{"formula": "amorphous In-Ga-Zn oxide (In:Ga:Zn = 2:1:1)", "case": "O atom (bonded to 1 In, 1 Ga and 1 Zn; 2.43 Å from the defect) at interstitial H (charge -1; as a hydroxyl; nearest metals In at 2.6 Å, In at 2.7 Å, Zn at 2.8 Å, Ga at 2.8 Å and Zn at 3.2 Å)", "xc": "DFT-r2SCAN", "remark": "such values missed their lab check; a learned potential made the glass; it may ionize in a larger cell; metals trap two of the electrons, and in HSE06 such forms are almost never as stable as charge +1", "NQCC C_Q for ¹⁷O [MHz]": 5.20, "asymmetry parameter η of the electric field gradient tensor": 0.68}
{"formula": "amorphous InGaZnO4 of low density (5.53 g/cm³)", "case": "O atom (neighbours Ga at 1.83 Å (which has 4 O), Zn at 2.02 Å (4 O), In at 2.11 Å (5 O); 2.98 Å from the defect) at interstitial H (charge -1; as H on metal; nearest metals Ga at 1.5 Å, Ga at 2.5 Å, Zn at 2.8 Å, Ga at 3.3 Å and Ga at 3.4 Å)", "xc": "LAK on r2SCAN geometries", "remark": "such values missed their lab check; a learned potential made the glass; usually not the lowest form at this charge; includes a lasting rearrangement of the glass", "NQCC C_Q for ¹⁷O [MHz]": 2.50, "asymmetry parameter η of the electric field gradient tensor": 0.47}
{"formula": "a-InGaZnO (In:Ga:Zn = 1:1:2)", "case": "O atom (bonded to 1 In and 2 Ga at 1.81 to 2.13 Å), defect-free, melt-quenched sample 2", "xc": "r2SCAN with semicore states", "remark": "such values missed their lab check; a learned potential made the glass", "NQCC C_Q for ¹⁷O [MHz]": 6.13}
{"formula": "a-InGaO (In:Ga = 3:1)", "case": "O atom (bonded to 2 In and 1 Ga; 2.47 Å from the defect) at interstitial H (charge -1; as H on metal; nearest metals Ga at 1.7 Å, In at 1.7 Å, Ga at 2.6 Å, In at 2.9 Å and In at 3.4 Å)", "xc": "LAK on r2SCAN geometries", "remark": "such values missed their lab check; a learned potential made the glass; usually not the lowest form at this charge; includes a lasting rearrangement of the glass", "NQCC C_Q for ¹⁷O [MHz]": 5.52}
{"formula": "amorphous In-Ga-Zn oxide (In:Ga:Zn = 4:2:3)", "case": "O atom (neighbours In at 2.19 Å (which has 5 O), In at 2.20 Å (5 O), In at 2.27 Å (5 O), In at 2.35 Å (5 O); 2.73 Å from the defect) at an O vacancy holding one H (charge +1; as H on metal; the missing O was bonded to 1 In, 1 Ga and 1 Zn; nearest metals Ga at 2.0 Å, Zn at 2.0 Å, In at 2.2 Å, In at 3.2 Å and In at 3.3 Å)", "xc": "HSE06 on r2SCAN geometries", "remark": "such values missed their lab check; a learned potential made the glass; includes a lasting rearrangement of the glass", "NQCC C_Q for ¹⁷O [MHz]": 2.53, "asymmetry parameter η of the electric field gradient tensor": 0.64}
{"formula": "a-InGaZnO (In:Ga:Zn = 4:1:1)", "case": "O atom (bonded to 4 In; 2.80 Å from the defect) at an O vacancy holding two H (charge +2; as one H on metal and a hydroxyl; the missing O was bonded to 4 In; nearest metals In at 2.1 Å, In at 2.2 Å, In at 2.3 Å, In at 2.7 Å and In at 3.6 Å)", "xc": "HSE06 on r2SCAN geometries", "remark": "such values missed their lab check; a learned potential made the glass; includes a lasting rearrangement of the glass; the sign means little, as η is near 1", "NQCC C_Q for ¹⁷O [MHz]": 4.10}
{"formula": "a-InGaZnO (In:Ga:Zn = 10:1:1)", "case": "O atom (bonded to 2 In and 2 Ga at 1.93 to 2.22 Å), defect-free, melt-quenched sample 3", "xc": "DFT-r2SCAN", "remark": "such values missed their lab check; a learned potential made the glass; the sign means little, as η is near 1", "NQCC C_Q for ¹⁷O [MHz]": 1.43, "asymmetry parameter η of the electric field gradient tensor": 0.99}
{"formula": "amorphous In-Ga-Zn oxide (In:Ga:Zn = 5:1:6)", "case": "O atom (bonded to 2 In and 2 Zn; 3.20 Å from the defect) at an O vacancy (charge +2; the missing O was bonded to 1 In and 3 Zn; nearest metals Zn at 2.0 Å, In at 2.3 Å, Zn at 2.4 Å, Zn at 2.5 Å and In at 3.6 Å)", "xc": "HSE06 on r2SCAN geometries", "remark": "such values missed their lab check; a learned potential made the glass", "NQCC C_Q for ¹⁷O [MHz]": -1.27}
{"formula": "a-InGaZnO (In:Ga:Zn = 1:3:6)", "case": "O atom (bonded to 2 In and 1 Zn; 2.43 Å from the defect) at an O vacancy holding one H (charge -1; as H on metal; the missing O was bonded to 2 In, 1 Ga and 1 Zn; nearest metals In at 2.0 Å, Zn at 2.0 Å, Ga at 2.5 Å, In at 2.6 Å and Zn at 3.1 Å)", "xc": "LAK on r2SCAN geometries", "remark": "such values missed their lab check; a learned potential made the glass; the structure isn't a minimum in HSE06; metals trap two of the electrons, and in HSE06 such forms are almost never as stable as charge +1; includes a lasting rearrangement of the glass", "NQCC C_Q for ¹⁷O [MHz]": 3.10}
{"formula": "amorphous In-Ga-Zn oxide (In:Ga:Zn = 2:1:2)", "case": "O atom (bonded to 4 In; 3.62 Å from the defect) at an O vacancy (charge +2; the missing O was bonded to 2 In and 2 Zn; nearest metals Zn at 1.8 Å, In at 2.3 Å, Zn at 2.9 Å, In at 2.9 Å and Zn at 3.2 Å)", "xc": "HSE06 on r2SCAN geometries", "remark": "such values missed their lab check; a learned potential made the glass", "NQCC C_Q for ¹⁷O [MHz]": -2.36}
{"formula": "amorphous In-Ga-Zn oxide (In:Ga:Zn = 3:1:1)", "case": "O atom (bonded to 2 In and 2 Zn; 3.52 Å from the defect) at an O vacancy (charge +2; the missing O was bonded to 2 In and 1 Zn; nearest metals In at 2.6 Å, In at 2.6 Å, Zn at 2.9 Å, Ga at 3.1 Å and In at 3.5 Å)", "xc": "LAK on r2SCAN geometries", "remark": "such values missed their lab check; a learned potential made the glass; includes a lasting rearrangement of the glass", "NQCC C_Q for ¹⁷O [MHz]": 2.94}
{"formula": "a-InGaZnO (In:Ga:Zn = 2:3:1)", "case": "O atom (bonded to 1 In, 2 Ga and 1 Zn at 1.85 to 2.15 Å), defect-free, melt-quenched sample 1", "xc": "LAK on r2SCAN geometries", "remark": "such values missed their lab check; a learned potential made the glass", "NQCC C_Q for ¹⁷O [MHz]": 2.63}
{"formula": "a-InZnO (In:Zn = 2:1)", "case": "O atom (bonded to 3 In; 3.14 Å from the defect) at interstitial H (charge +1; as a hydroxyl; nearest metals In at 2.6 Å, Zn at 2.6 Å, In at 2.7 Å, In at 3.1 Å and In at 3.2 Å)", "xc": "HSE06 on r2SCAN geometries", "remark": "such values missed their lab check; a learned potential made the glass; includes a lasting rearrangement of the glass", "NQCC C_Q for ¹⁷O [MHz]": -4.68}
{"formula": "a-In2O3", "case": "O atom (bonded to 4 In at 2.10 to 2.44 Å), defect-free, melt-quenched sample 4", "xc": "DFT-r2SCAN", "remark": "such values missed their lab check; a learned potential made the glass", "NQCC C_Q for ¹⁷O [MHz]": -2.10, "asymmetry parameter η of the electric field gradient tensor": 0.81}
{"formula": "a-InGaO (In:Ga = 1:1)", "case": "O atom (bonded to 3 In and 1 Ga; 3.89 Å from the defect) at interstitial H (charge +1; as a hydroxyl; nearest metals In at 2.6 Å, In at 2.7 Å, In at 2.7 Å, In at 3.0 Å and Ga at 3.0 Å)", "xc": "DFT-r2SCAN", "remark": "such values missed their lab check; a learned potential made the glass; includes a lasting rearrangement of the glass", "NQCC C_Q for ¹⁷O [MHz]": 2.43, "asymmetry parameter η of the electric field gradient tensor": 0.84}
{"formula": "a-InZnO (In:Zn = 1:3)", "case": "O atom (bonded to 1 In and 2 Zn; to 3 In and 1 Zn without the defect; 1.33 Å from the defect) at interstitial H (charge -1; as a hydroxyl; nearest metals Zn at 2.2 Å, In at 2.4 Å, Zn at 2.5 Å, In at 2.6 Å and Zn at 2.6 Å)", "xc": "HSE06 on r2SCAN geometries", "remark": "such values missed their lab check; a learned potential made the glass; it may ionize in a larger cell; metals trap two of the electrons, and in HSE06 such forms are almost never as stable as charge +1; includes a lasting rearrangement of the glass; the sign means little, as η is near 1", "NQCC C_Q for ¹⁷O [MHz]": 2.65}
{"formula": "a-Ga2O3", "case": "O atom (bonded to 3 Ga at 1.83 to 1.90 Å) (the lower in coupling of 2 such), defect-free, melt-quenched sample 4", "xc": "LAK on r2SCAN geometries", "remark": "such values missed their lab check; a learned potential made the glass", "NQCC C_Q for ¹⁷O [MHz]": 4.60}
{"formula": "a-InGaZnO (In:Ga:Zn = 5:1:3)", "case": "O atom (bonded to 3 In and 1 Zn; 3.83 Å from the defect) at interstitial H (charge +1; as a hydroxyl; nearest metals Zn at 2.4 Å, In at 2.7 Å, In at 2.9 Å, In at 2.9 Å and In at 2.9 Å)", "xc": "HSE06 on r2SCAN geometries", "remark": "such values missed their lab check; a learned potential made the glass; includes a lasting rearrangement of the glass", "NQCC C_Q for ¹⁷O [MHz]": 2.99}
{"formula": "a-InGaZnO (In:Ga:Zn = 1:4:1)", "case": "O atom (bonded to 2 In and 1 Ga; 3.64 Å from the defect) at an O vacancy (charge 0; the missing O was bonded to 1 In and 1 Ga; nearest metals Ga at 1.6 Å, In at 1.7 Å, Ga at 2.8 Å, Zn at 3.0 Å and Ga at 3.7 Å)", "xc": "LAK on r2SCAN geometries", "remark": "such values missed their lab check; a learned potential made the glass", "NQCC C_Q for ¹⁷O [MHz]": 4.70}
{"formula": "a-InGaZnO (In:Ga:Zn = 2:2:1)", "case": "O atom (bonded to 2 In and 1 Ga at 1.84 to 2.22 Å), defect-free, melt-quenched sample 6", "xc": "r2SCAN with semicore states", "remark": "such values missed their lab check; a learned potential made the glass", "NQCC C_Q for ¹⁷O [MHz]": 5.02}
{"formula": "a-InZnO (In:Zn = 1:5)", "case": "O atom (bonded to 2 In and 2 Zn; 3.62 Å from the defect) at an O vacancy (charge +2; the missing O was bonded to 3 In and 2 Zn; nearest metals In at 2.5 Å, In at 2.5 Å, Zn at 2.5 Å, In at 2.6 Å and Zn at 2.7 Å)", "xc": "DFT-r2SCAN", "remark": "such values missed their lab check; a learned potential made the glass; the sign means little, as η is near 1", "NQCC C_Q for ¹⁷O [MHz]": 2.87, "asymmetry parameter η of the electric field gradient tensor": 0.93}
{"formula": "a-InGaZnO (In:Ga:Zn = 3:2:1)", "case": "O atom (bonded to 1 In, 1 Ga and 1 Zn; 2.81 Å from the defect) at interstitial H (charge -1; as H on metal; nearest metals In at 1.9 Å, In at 1.9 Å, Zn at 2.7 Å, In at 3.2 Å and In at 3.3 Å)", "xc": "HSE06 on r2SCAN geometries", "remark": "such values missed their lab check; a learned potential made the glass; usually not the lowest form at this charge", "NQCC C_Q for ¹⁷O [MHz]": 4.64}
{"formula": "a-GaZnO (Ga:Zn = 1:2)", "case": "O atom (bonded to 4 Zn at 1.93 to 2.13 Å), defect-free, melt-quenched sample 1", "xc": "HSE06 on r2SCAN geometries", "remark": "such values missed their lab check; a learned potential made the glass", "NQCC C_Q for ¹⁷O [MHz]": -2.31}
{"formula": "a-InGaZnO (In:Ga:Zn = 3:1:2)", "case": "O atom (bonded to 1 In, 1 Ga and 1 Zn; 3.02 Å from the defect) at interstitial H (charge -1; as H on metal; nearest metals Zn at 1.6 Å, Zn at 1.7 Å, Ga at 3.1 Å, In at 3.3 Å and In at 3.3 Å)", "xc": "DFT-r2SCAN", "remark": "such values missed their lab check; a learned potential made the glass; usually not the lowest form at this charge", "NQCC C_Q for ¹⁷O [MHz]": -3.14, "asymmetry parameter η of the electric field gradient tensor": 0.89}